DFT results

orthorhombic Mg5PdAu2 in Pbam | r²SCAN | stiffness matrix element C44 42.8 GPa | stiffness matrix element C55 32.7 GPa | stiffness matrix element C66 7.8 GPa
Pr3CBr5 in P-1 | r2SCAN+rVV10 | stiffness matrix element C11 49.1 GPa | stiffness matrix element C12 12.9 GPa | stiffness matrix element C13 10.8 GPa | stiffness matrix element C22 51.6 GPa | stiffness matrix element C23 12.7 GPa | stiffness matrix element C33 44.2 GPa
monoclinic MnSc2S4 in C2/m | r²SCAN | stiffness matrix element C11 97.8 GPa | stiffness matrix element C12 28.9 GPa | stiffness matrix element C13 49.6 GPa | stiffness matrix element C22 138 GPa | stiffness matrix element C23 43.7 GPa | stiffness matrix element C33 121 GPa
tetragonal Pd2Cu in I4/mmm | r²SCAN | stiffness matrix element C11 270 GPa | stiffness matrix element C12 112 GPa | stiffness matrix element C13 160 GPa | stiffness matrix element C33 202 GPa | stiffness matrix element C44 88.9 GPa | stiffness matrix element C66 32.4 GPa
orthorhombic Ca2Co2Ir3B4 in Fmmm | r²SCAN | stiffness matrix element C44 94.2 GPa | stiffness matrix element C55 112 GPa | stiffness matrix element C66 98.4 GPa
monoclinic SrAlTaO5 in C2/c | r²SCAN | stiffness matrix element C44 41.1 GPa | stiffness matrix element C55 105 GPa | stiffness matrix element C66 63.0 GPa | stiffness matrix element C15 62.6 GPa | stiffness matrix element C25 10.1 GPa | stiffness matrix element C35 -22.3 GPa
tetragonal Ta4NbMn5 in P4/mmm | r²SCAN | stiffness matrix element C11 496 GPa | stiffness matrix element C12 127 GPa | stiffness matrix element C13 127 GPa | stiffness matrix element C33 495 GPa | stiffness matrix element C44 95.3 GPa | stiffness matrix element C66 95.7 GPa
orthorhombic Sc6Ni5Zn in Cmmm | r²SCAN | stiffness matrix element C44 49.9 GPa | stiffness matrix element C55 49.2 GPa | stiffness matrix element C66 44.1 GPa